Simulation summary

amorphous In-Ga-Zn oxide (In:Ga:Zn = 10:1:1), In atom (bonded to 5 O at 2.11 to 2.23 Å), defect-free, quenched sample 7 / LAK on r2SCAN geometries (remark: such values missed their lab check, which had only other elements; a learned potential made the glass) / quadrupole coupling constant C_Q of ¹¹⁵In: 319 MHz
amorphous ternary oxide containing indium and zinc in a mole ratio of 5 to 1, In atom (bonded to 5 O at 2.14 to 2.29 Å), defect-free, quenched sample 4 / r2SCAN with semicore states (remark: such values missed their lab check, which had only other elements; a learned potential made the glass) / quadrupole coupling constant C_Q of ¹¹⁵In: 155 MHz
amorphous ternary oxide containing indium and gallium in a mole ratio of 2 to 1, In atom (bonded to 6 O; 2.89 Å from the defect) at interstitial H (charge -1; as a hydroxyl; nearest metals Ga at 2.4 Å, In at 2.5 Å, In at 2.7 Å, In at 2.9 Å and In at 3.0 Å) / HSE06 on r2SCAN geometries (remark: such values missed their lab check, which had only other elements; a learned potential made the glass; the structure isn't a minimum in HSE06; it may ionize in a larger cell; metals trap two of the electrons, and in HSE06 such forms are almost never as stable as charge +1) / quadrupole coupling constant C_Q of ¹¹⁵In: 271 MHz
amorphous In-Zn oxide (In:Zn = 1:1), In atom (bonded to 6 O; 3.96 Å from the defect) at interstitial H (charge -1; as H on metal; nearest metals Zn at 1.6 Å, Zn at 1.7 Å, In at 3.3 Å, Zn at 3.5 Å and In at 3.6 Å) / HSE06 on r2SCAN geometries (remark: such values missed their lab check, which had only other elements; a learned potential made the glass; usually not the lowest form at this charge) / quadrupole coupling constant C_Q of ¹¹⁵In: -306 MHz
amorphous In-Ga-Zn-O (In:Ga:Zn = 1:1:2), In atom (bonded to 6 O; 3.40 Å from the defect) at interstitial H (charge -1; as a hydroxyl; nearest metals Zn at 2.4 Å, In at 2.6 Å, In at 2.7 Å, Ga at 2.9 Å and Zn at 2.9 Å) / r2SCAN (remark: such values missed their lab check, which had only other elements; a learned potential made the glass; it may ionize in a larger cell; metals trap two of the electrons, and in HSE06 such forms are almost never as stable as charge +1; includes a lasting rearrangement of the glass; the sign means little, as η is near 1) / quadrupole coupling constant C_Q of ¹¹⁵In: 213 MHz / EFG asymmetry parameter η: 0.98
amorphous ternary oxide containing indium and zinc in a mole ratio of 2 to 1, In atom (bonded to 5 O; 2.87 Å from the defect) at interstitial H (charge +1; as a hydroxyl; nearest metals Zn at 2.4 Å, Zn at 2.6 Å, In at 2.7 Å, In at 2.9 Å and In at 2.9 Å) / r2SCAN (remark: such values missed their lab check, which had only other elements; a learned potential made the glass) / quadrupole coupling constant C_Q of ¹¹⁵In: -103 MHz / EFG asymmetry parameter η: 0.14
amorphous In2O3 (a-In2O3), In atom (bonded to 5 O; to 6 O without the defect; 2.42 Å from the defect) at an O vacancy (charge +2; the missing O was bonded to 3 In; nearest metals In at 2.2 Å, In at 2.4 Å, In at 2.6 Å, In at 3.0 Å and In at 3.4 Å) / r2SCAN (remark: such values missed their lab check, which had only other elements; a learned potential made the glass) / quadrupole coupling constant C_Q of ¹¹⁵In: 230 MHz / EFG asymmetry parameter η: 0.75
amorphous In-Ga-Zn-O (In:Ga:Zn = 3:1:1), In atom (bonded to 5 O; 3.52 Å from the defect) at an O vacancy (charge 0; the missing O was bonded to 2 In and 1 Ga; nearest metals In at 1.6 Å, Ga at 1.7 Å, In at 2.2 Å, In at 3.1 Å and Zn at 3.5 Å) / r2SCAN (remark: such values missed their lab check, which had only other elements; a learned potential made the glass) / quadrupole coupling constant C_Q of ¹¹⁵In: -232 MHz / EFG asymmetry parameter η: 0.38
amorphous In-Ga-Zn-O (In:Ga:Zn = 5:1:6), In atom (bonded to 6 O; to 5 O without the defect; 3.69 Å from the defect) at an O vacancy with one H 3.2 Å away (charge -1; as H on metal; the missing O was bonded to 1 In, 1 Ga and 1 Zn; the metals nearest to the vacant site are In at 1.7 Å, In at 2.0 Å, In at 2.3 Å, Zn at 2.3 Å and Zn at 3.7 Å) / r2SCAN (remark: such values missed their lab check, which had only other elements; a learned potential made the glass; the structure isn't a minimum in HSE06; metals trap two of the electrons, and in HSE06 such forms are almost never as stable as charge +1) / quadrupole coupling constant C_Q of ¹¹⁵In: -143 MHz / EFG asymmetry parameter η: 0.30
amorphous In-Ga-Zn-O (In:Ga:Zn = 2:1:3), In atom (bonded to 5 O; 3.37 Å from the defect) at interstitial H (charge -1; as a hydroxyl; nearest metals Zn at 2.5 Å, Zn at 2.5 Å, In at 2.7 Å, Ga at 2.7 Å and Zn at 3.2 Å) / HSE06 on r2SCAN geometries (remark: such values missed their lab check, which had only other elements; a learned potential made the glass; it may ionize in a larger cell; metals trap two of the electrons, and in HSE06 such forms are almost never as stable as charge +1) / quadrupole coupling constant C_Q of ¹¹⁵In: 223 MHz
amorphous In-Ga-Zn-O (In:Ga:Zn = 3:2:1), In atom (bonded to 6 O at 2.04 to 2.54 Å), defect-free, quenched sample 3 / r2SCAN with semicore states (remark: such values missed their lab check, which had only other elements; a learned potential made the glass) / quadrupole coupling constant C_Q of ¹¹⁵In: -189 MHz
amorphous In-Zn oxide (In:Zn = 1:5), In atom (bonded to 5 O; 3.21 Å from the defect) at interstitial H (charge -1; as H on metal; nearest metals Zn at 1.6 Å, Zn at 1.6 Å, Zn at 2.6 Å, Zn at 2.7 Å and Zn at 2.9 Å) / HSE06 on r2SCAN geometries (remark: such values missed their lab check, which had only other elements; a learned potential made the glass; the structure isn't a minimum in HSE06; usually not the lowest form at this charge; includes a lasting rearrangement of the glass) / quadrupole coupling constant C_Q of ¹¹⁵In: -220 MHz
amorphous ternary oxide containing indium and gallium in a mole ratio of 1 to 1, In atom (bonded to 5 O at 2.09 to 2.20 Å), defect-free, quenched sample 6 / LAK on r2SCAN geometries (remark: such values missed their lab check, which had only other elements; a learned potential made the glass) / quadrupole coupling constant C_Q of ¹¹⁵In: 177 MHz
amorphous InGaZnO4, In atom (neighbours O at 2.11, 2.13, 2.17 and 2.23 Å; H at 1.79 Å; nearest metal Zn at 3.02 Å; 1.79 Å from the defect) at an O vacancy with one H 2.3 Å away (charge -1; as H on metal; the missing O was bonded to 3 In and 1 Ga; the metals nearest to the vacant site are In at 1.9 Å, In at 1.9 Å, Ga at 2.1 Å, In at 2.6 Å and Ga at 3.6 Å) / HSE06 on r2SCAN geometries (remark: such values missed their lab check, which had only other elements; a learned potential made the glass; it may ionize in a larger cell; metals trap two of the electrons, and in HSE06 such forms are almost never as stable as charge +1) / quadrupole coupling constant C_Q of ¹¹⁵In: 255 MHz / EFG asymmetry parameter η: 0.78
amorphous In-Ga-Zn-O (In:Ga:Zn = 2:3:1), In atom (bonded to 6 O; to 5 O without the defect; 2.96 Å from the defect) at interstitial H (charge -1; as a hydroxyl; nearest metals Ga at 2.5 Å, In at 2.7 Å, In at 2.8 Å, In at 3.0 Å and Ga at 3.0 Å) / r2SCAN (remark: such values missed their lab check, which had only other elements; a learned potential made the glass; it may ionize in a larger cell; metals trap two of the electrons, and in HSE06 such forms are almost never as stable as charge +1; the sign means little, as η is near 1) / quadrupole coupling constant C_Q of ¹¹⁵In: -160 MHz / EFG asymmetry parameter η: 0.97
amorphous In-Ga-Zn oxide (In:Ga:Zn = 2:1:2), In atom (bonded to 4 O and 1 H; to 5 O without the defect; 2.13 Å from the defect) at an O vacancy holding one H (charge +1; as H on metal; the missing O was bonded to 2 In and 1 Zn; nearest metals In at 2.0 Å, Zn at 2.1 Å, In at 2.1 Å, Zn at 2.9 Å and Ga at 3.6 Å) / r2SCAN (remark: such values missed their lab check, which had only other elements; a learned potential made the glass; the sign means little, as η is near 1) / quadrupole coupling constant C_Q of ¹¹⁵In: 221 MHz / EFG asymmetry parameter η: 0.95
amorphous In-Ga oxide (In:Ga = 1:2), In atom (bonded to 6 O; to 5 O without the defect; 3.89 Å from the defect) at an O vacancy (charge +2; the missing O was bonded to 3 In and 1 Ga; nearest metals In at 2.3 Å, In at 2.3 Å, Ga at 2.5 Å, In at 2.9 Å and Ga at 3.6 Å) / r2SCAN (remark: such values missed their lab check, which had only other elements; a learned potential made the glass; includes a lasting rearrangement of the glass) / quadrupole coupling constant C_Q of ¹¹⁵In: 219 MHz / EFG asymmetry parameter η: 0.29
amorphous ternary oxide containing indium and zinc in a mole ratio of 1 to 3, In atom (bonded to 6 O; 3.37 Å from the defect) at interstitial H (charge +1; as a hydroxyl; nearest metals Zn at 2.2 Å, Zn at 2.3 Å, Zn at 2.5 Å, Zn at 2.7 Å and Zn at 2.7 Å) / HSE06 on r2SCAN geometries (remark: such values missed their lab check, which had only other elements; a learned potential made the glass) / quadrupole coupling constant C_Q of ¹¹⁵In: -80 MHz
amorphous In-Ga-Zn-O (In:Ga:Zn = 5:1:3), In atom (bonded to 5 O; 3.41 Å from the defect) at an O vacancy holding two H (charge 0; as two H on metals; the missing O was bonded to 2 In, 1 Ga and 1 Zn; nearest metals Zn at 2.1 Å, Ga at 2.1 Å, In at 2.2 Å, In at 2.3 Å and In at 3.4 Å) / HSE06 on r2SCAN geometries (remark: such values missed their lab check, which had only other elements; a learned potential made the glass) / quadrupole coupling constant C_Q of ¹¹⁵In: 184 MHz
amorphous In-Ga-Zn-O (In:Ga:Zn = 1:4:1), In atom (bonded to 5 O and 1 H; to 6 O without the defect; 2.04 Å from the defect) at an O vacancy holding two H (charge +2; as one H on metal and a hydroxyl; the missing O was bonded to 1 In, 1 Ga and 1 Zn; nearest metals Ga at 2.0 Å, In at 2.2 Å, Zn at 2.2 Å, Ga at 3.2 Å and Ga at 3.8 Å) / LAK on r2SCAN geometries (remark: such values missed their lab check, which had only other elements; a learned potential made the glass) / quadrupole coupling constant C_Q of ¹¹⁵In: -290 MHz
amorphous ternary oxide containing indium and zinc in a mole ratio of 1 to 2, In atom (bonded to 5 O; 3.37 Å from the defect) at interstitial H (charge +1; as a hydroxyl; nearest metals Zn at 2.3 Å, Zn at 2.4 Å, Zn at 2.6 Å, Zn at 2.6 Å and Zn at 2.6 Å) / LAK on r2SCAN geometries (remark: such values missed their lab check, which had only other elements; a learned potential made the glass; the sign means little, as η is near 1) / quadrupole coupling constant C_Q of ¹¹⁵In: -286 MHz
amorphous In-Ga-Zn-O (In:Ga:Zn = 1:2:1), In atom (bonded to 4 O; to 5 O without the defect; 2.45 Å from the defect) at an O vacancy (charge 0; the missing O was bonded to 1 In, 1 Ga and 1 Zn; nearest metals Ga at 1.6 Å, Zn at 1.8 Å, In at 2.5 Å, Zn at 3.2 Å and Ga at 3.3 Å) / LAK on r2SCAN geometries (remark: such values missed their lab check, which had only other elements; a learned potential made the glass) / quadrupole coupling constant C_Q of ¹¹⁵In: -222 MHz
amorphous ternary oxide containing indium and gallium in a mole ratio of 1 to 5, In atom (bonded to 5 O; to 6 O without the defect; 3.52 Å from the defect) at an O vacancy holding one H (charge -1; as H on metal; the missing O was bonded to 3 Ga; nearest metals Ga at 2.0 Å, Ga at 2.2 Å, Ga at 2.2 Å, Ga at 3.4 Å and In at 3.5 Å) / r2SCAN (remark: such values missed their lab check, which had only other elements; a learned potential made the glass; it may ionize in a larger cell; metals trap two of the electrons, and in HSE06 such forms are almost never as stable as charge +1) / quadrupole coupling constant C_Q of ¹¹⁵In: 179 MHz / EFG asymmetry parameter η: 0.76
amorphous In-Ga-Zn-O (In:Ga:Zn = 3:1:2), In atom (with a share of the trapped electrons; neighbours O at 2.13, 2.17, 2.23 and 2.39 Å; nearest metal Zn at 3.05 Å; 1.87 Å from the defect) at an O vacancy (charge 0; the missing O was bonded to 3 In; nearest metals In at 1.9 Å, In at 1.9 Å, In at 2.3 Å, Zn at 3.5 Å and Zn at 3.5 Å) / r2SCAN (remark: such values missed their lab check, which had only other elements; a learned potential made the glass) / quadrupole coupling constant C_Q of ¹¹⁵In: -143 MHz / EFG asymmetry parameter η: 0.23